Calculations on a sheet of Ta2Mo3S5Se5 (Cm, No. 8) (1 layer) with r²SCAN+D3(BJ) (remark: doubtful) yield a work function of 5.66 eV.